The reaction O-H* + InCp → O-In* + CpH (InCp = (cyclopentadienyl)indium) at a full inhibitor layer of (dimethylamino)trimethylsilane (bound by SiMe3(NMe2) + H* → SiC3H9* + C2H7N; 2.7 per nm²), less one molecule per cell, on amorphous Al2O3 with 7.2 OH per nm² (1.11 nm² cell) was studied in r2SCAN+rVV10 (remark: not checked against measurements; one patch of a glass that a learned potential made; the slab has a lower form), where its TS energy relative to separated reactants equals -0.02 eV, its activation barrier relative to the adsorbed state equals 0.85 eV, its ΔETS = ETS(with inhibitor) − ETS(without inhibitor), best site on each surface equals 0.12 eV, its reaction energy with the products still adsorbed, referenced to the separated reactants equals -1.15 eV and its ΔE_rxn (separated reactants → separated products) equals -0.55 eV.